{"compound": "TiTc2Si (titanium technetium silicide)", "space_group": "Fm-3m", "system": "spin-orbit: if heavy", "method": "isotropic Eliashberg theory in r2SCAN", "isotropic Eliashberg T_c [K]": 5.4}
{"compound": "Ca2TeI2", "space_group": "Immm", "method": "HSE06+D3", "calculated band-gap energy [eV]": 2.97}
{"compound": "V3B8 (vanadium boride)", "space_group": "Fmmm", "method": "r²SCAN", "density [g/cm^3]": 4.39, "decomposition energy ΔE_d (compound minus competing phases) [meV per atom]": 66, "cohesive energy per atom [eV atom⁻¹]": 6.34, "density of states at the Fermi level [per eV per atom]": 0.27}
{"compound": "HfW6O12", "space_group": "R-3", "method": "r²SCAN", "density [g/cm^3]": 10.37, "cohesive energy per atom [eV atom⁻¹]": 6.78, "density of states at the Fermi level [per eV per atom]": 0.045}
{"compound": "FeZn3", "space_group": "P63/mmc", "method": "r²SCAN", "largest local moment [μB]": 2.72, "J_s [T]": 0.00, "absolute spin polarisation at the Fermi level [%]": 0.00, "energy by which FM order is favored over the best competing order [meV per magnetic atom]": -23}
{"compound": "BaLaGaO4 (barium lanthanum gallium oxide)", "space_group": "P212121", "method": "r²SCAN", "density [g/cm^3]": 6.33, "decomposition energy ΔE_d (compound minus competing phases) [meV per atom]": -19, "cohesive energy per atom [eV atom⁻¹]": 5.87}
{"compound": "PdSe (palladium selenide)", "space_group": "P42/m", "system": "temperature: 300, grain: 50", "method": "Boltzmann equation in r2SCAN", "remark": "without scattering by electrons", "BTE-calculated mean phonon thermal conductivity κ_ph at 300 K using the r²SCAN functional [W/(m K)]": 9.08, "lowest principal lattice thermal conductivity at 300 K from the phonon Boltzmann equation with r2SCAN force constants [W/(m K)]": 7.24, "κ_ph anisotropy ratio (max/min, 300 K, r2SCAN-BTE)": 1.38, "r2SCAN orientationally averaged lattice thermal conductivity κ_lat for 50 nm grains at 300 K [W/(m K)]": 3.5}
{"compound": "RbNbS2 (rubidium niobium sulfide)", "space_group": "P63/mmc", "method": "r2SCAN+rVV10, without spin-orbit coupling, over all directions", "electron effective mass m* [m_0]": 0.67}
{"compound": "Sc10TaNb9O40 (scandium tantalum niobium oxide)", "space_group": "P2", "method": "r²SCAN", "ΔH_f [eV atom⁻¹]": -3.37}
{"compound": "intermetallic MgPdSn", "space_group": "F-43m", "method": "GGA-PBEsol", "density [g/cm^3]": 6.71, "density of states at the Fermi level [per eV per atom]": 0.43}
{"compound": "MgCd2As2 (magnesium cadmium arsenide)", "space_group": "I41/acd", "method": "r2SCAN+rVV10", "density [g/cm^3]": 5.37, "decomposition energy ΔE_d (compound minus competing phases) [meV per atom]": 13, "cohesive energy per atom [eV atom⁻¹]": 2.47}
{"compound": "α-KrF2", "space_group": "I4/mmm", "measured": "KrF2 (solid): density = 3.24 g/cm³", "method": "r2SCAN+rVV10", "density [g/cm^3]": 3.77, "decomposition energy ΔE_d (compound minus competing phases) [meV per atom]": -44, "cohesive energy per atom [eV atom⁻¹]": 0.71}